Computed values

reaction Ru(EtCp)(dmpd)* → Ru(dmpd)* + (EtCp)* on Ru(0001) precovered with 7.5 CO per nm², 1.59 nm² cell, dmpd: 2,4-dimethylpentadienyl
functional: harmonic transition-state theory on rev-vdW-DF2
remark: this method missed its lab check on clean surfaces' barriers; a lower path may have been missed; any barrier to entering the layer is left out; the saddle is mainly another motion than the bond's breaking; may be too fast, as any rise to the separated fragments isn't counted
log10 of the reaction probability per collision from the gas (300 °C, if the layer doesn't block it): 0.0

N2H4* → NH2NH* + H* on Rh(111) precovered with 1.3 hfac nm⁻², 1.57 nm² cell, hfac: hexafluoroacetylacetonate
functional: harmonic transition-state theory on RPBE//rev-vdW-DF2
remark: any barrier to entering the layer is left out
log10 of the reaction probability per collision from the gas (300 °C, if the layer doesn't block it): -3.9

the reaction SiH4* → SiH3* + H* on Si-terminated TaSi2(10-12) precovered with 7.9 CH3O per nm², 1.53 nm² cell
functional: harmonic transition-state theory on optB88-vdW//rev-vdW-DF2
remark: the same calculation in rev-vdW-DF2 missed its lab check on clean surfaces' barriers; the layer has a lower arrangement that the search missed; the surface itself rearranges; counts from the reactant's rearranged layer; the top may be too high, as its layer is in a higher form than the reactant's; the search may have missed a lower arrangement of the layer; may include a further rebuilding of the surface; any barrier to entering the layer is left out
log10 of the reaction probability per collision from the gas (300 °C, if the layer doesn't block it): -5.6

(CH3)2NNH2* → N(CH3)2* + NH2* on Mo(110) precovered with 8.0 Cl atoms/nm², A = 1.12 nm²
functional: harmonic transition-state theory on r2SCAN+rVV10//rev-vdW-DF2
remark: the same calculation in rev-vdW-DF2 missed its lab check on clean surfaces' barriers; the barrier may be too high, as the path starts above the reactants' lowest state; the layer rearranges into a higher form than its reference, and a lower one may exist; may be too fast, as any rise to the separated fragments isn't counted
log10 of the reaction probability per collision from the gas (300 °C, if the layer doesn't block it): -8.1

dissociation of adsorbed Si2H6 into 2 adsorbed SiH3 on the Si-terminated NbSi2(10-12) surface precovered with 9.1 Cl per nm², A = 1.53 nm²
functional: harmonic transition-state theory on RPBE//rev-vdW-DF2
remark: the layer has a lower arrangement that the search missed; the surface itself rearranges; counts from the reactant's rearranged layer; the top may be too high, as its layer is in a higher form than the reactant's; the search may have missed a lower arrangement of the layer; may include a further rebuilding of the surface; getting through the layer probably has a higher barrier; only an estimate, as no saddle converged
log10 of the reaction probability per collision from the gas (300 °C, if the layer doesn't block it): -29.9

reaction Ni(CH2CHCH2)(Cp)* → Ni(cyclo[CCHCHCHCH])(CH2CHCH2)* + H* on Ni/Si-terminated NiSi(111) precovered with 4.3 I per nm², A = 1.16 nm²
functional: harmonic transition-state theory on RPBE//rev-vdW-DF2
remark: the barrier may be too high, as the path starts above the reactants' lowest state; the layer rearranges into a higher form than its reference, and a lower one may exist; any barrier to entering the layer is left out; may be too fast, as any rise to the separated fragments isn't counted
log10 of the reaction probability per collision from the gas (300 °C, if the layer doesn't block it): -20.4

reaction IrCp(CO)2* → Ir(CO)2* + (Cp)* on Ir(111) precovered with 5.6 CO per nm², A = 1.61 nm²
functional: harmonic transition-state theory on r2SCAN+rVV10//rev-vdW-DF2
remark: the same calculation in rev-vdW-DF2 missed its lab check on clean surfaces' barriers; may be too fast, as any rise to the separated fragments isn't counted
log10 of the reaction probability per collision from the gas (300 °C, if the layer doesn't block it): 0.0

dissociation of adsorbed SiHCl3 into adsorbed SiHCl2 and adsorbed Cl on the Si-terminated (011) surface of IrSi (b < a < c setting) precovered with 19.1 Ir per nm², A = 1.57 nm²
functional: harmonic transition-state theory on optB88-vdW//rev-vdW-DF2
remark: the same calculation in rev-vdW-DF2 missed its lab check on clean surfaces' barriers; the surface itself rearranges; the saddle is mainly another motion than the bond's breaking
log10 of the reaction probability per collision from the gas (300 °C): -0.6

HCl(ad) → Cl(ad) + H(ad) on the Si-terminated tetragonal WSi2(112) slab pre-dosed with 8.0 Cl per nm², A = 1.24 nm²
functional: harmonic transition-state theory on r2SCAN+rVV10//rev-vdW-DF2
remark: the same calculation in rev-vdW-DF2 missed its lab check on clean surfaces' barriers; the layer has a lower arrangement that the search missed; the surface itself rearranges; counts from the reactant's rearranged layer; may include a further rebuilding of the surface
log10 of the reaction probability per collision from the gas (300 °C, if the layer doesn't block it): -5.6

reaction Sc(Me-amd)Cp2* → Sc(Me-amd)(Cp)* + (Cp)* on Al/Sc-terminated Al3Sc(111) precovered with 10.3 Sc per nm², 2.03 nm² cell, Me-amd: N,N'-dimethylacetamidinate
functional: harmonic transition-state theory on optB88-vdW//rev-vdW-DF2
remark: the same calculation in rev-vdW-DF2 missed its lab check on clean surfaces' barriers; the path may rise further; only an estimate, as no saddle converged; may be too fast, as any rise to the separated fragments isn't counted
log10 of the reaction probability per collision from the gas (300 °C): 0.0

reaction Si2Cl6* → 2 SiCl3* on Ni-terminated δ-Ni2Si(100) (axes b < a < c) precovered with 1.9 CH2CHCH2 per nm², A = 1.05 nm²
functional: harmonic transition-state theory on RPBE//rev-vdW-DF2
remark: the barrier may be too high, as the path starts above the reactants' lowest state; the layer rearranges into a higher form than its reference, and a lower one may exist; may be too fast, as any rise to the separated fragments isn't counted
log10 of the reaction probability per collision from the gas (300 °C, if the layer doesn't block it): -29.2

reaction Co(iPr-amd)2* → Co(iPr-amd)* + iPr-amd* on Co/Si-terminated CoSi(100) precovered with 10.2 H per nm², 1.56 nm² cell, iPr-amd: N,N'-diisopropylacetamidinate
functional: harmonic transition-state theory on rev-vdW-DF2
remark: this method missed its lab check on clean surfaces' barriers; only an estimate, as no saddle converged; may be too fast, as any rise to the separated fragments isn't counted
log10 of the reaction probability per collision from the gas (300 °C, if the layer doesn't block it): 0.0

reaction AlCl3* → AlCl2* + Cl* on Al-terminated θ-CuAl2(001) precovered with 2.2 hfac per nm², 1.83 nm² cell, hfac: hexafluoroacetylacetonate
functional: harmonic transition-state theory on optB88-vdW//rev-vdW-DF2
remark: the same calculation in rev-vdW-DF2 missed its lab check on clean surfaces' barriers; the surface itself rearranges; counts from the reactant's rearranged layer; the search may have missed a lower arrangement of the layer; may be too fast, as any rise to the separated fragments isn't counted
log10 of the reaction probability per collision from the gas (300 °C, if the layer doesn't block it): 0.0

Co(CO)3(NO)* → Co(CO)2(NO)* + CO* on Si-terminated CoSi2(111) with 3.6 CO nm⁻² preadsorbed, A = 1.12 nm²
functional: harmonic transition-state theory on r2SCAN+rVV10//rev-vdW-DF2
remark: the same calculation in rev-vdW-DF2 missed its lab check on clean surfaces' barriers; any barrier to entering the layer is left out; may be too fast, as any rise to the separated fragments isn't counted
log10 of the reaction probability per collision from the gas (300 °C, if the layer doesn't block it): -4.0

the reaction TiCpCl3* → TiCl3* + (Cp)* on Si-terminated C54-TiSi2(111) precovered with 13.9 H per nm², 1.36 nm² cell
functional: harmonic transition-state theory on RPBE//rev-vdW-DF2
remark: the surface itself rearranges; may include a further rebuilding of the surface; the path may rise further; a lower path may have been missed; only an estimate, as no saddle converged; may be too fast, as any rise to the separated fragments isn't counted
log10 of the reaction probability per collision from the gas (300 °C, if the layer doesn't block it): -28.3

reaction Ru(chd)(CO)3* → Ru(cyclo[CH2CHCHCHCHCH])(CO)3* + H* on Al-terminated RuAl(100) precovered with 4.3 C2H5 per nm², 1.61 nm² cell, chd: 1,3-cyclohexadiene
functional: harmonic transition-state theory on RPBE//rev-vdW-DF2
remark: the barrier may be too high, as the path starts above the reactants' lowest state; no saddle was found on the path; may be too fast, as any rise to the separated fragments isn't counted
log10 of the reaction probability per collision from the gas (300 °C, if the layer doesn't block it): -43.4